{"formula": "AgCuBeSiTe4", "sg": "I-4", "xc": "HSE06", "cell volume per atom [Å^3/atom]": 26.6}